Calculated properties

compound; symmetry; theory; calculated band gap [eV]; lab value
Li3CoFeS4; P1; r2SCAN; 0.72; -
AuCs4Cu3Se2Te14; P1; DD-r2SCANH with spin-orbit coupling; 1.10; -
CuRhTa; I4mm; r2SCAN; 0.00; -
MgF2; P-6m2; r2SCAN; 6.31; MgF2 (P42/mnm): band gap 12.2 eV
Rh2FeSb; I4/mmm; r2SCAN; 0.00; -
CPN3; P63/mmc; r2SCAN+rVV10; 2.91; -
AlLaO3; C2/c; r2SCAN; 5.22; AlLaO3 (perovskite, R-3c): band gap 5.6 eV
As2GaNa3; Ibam; HSE06; 1.39; -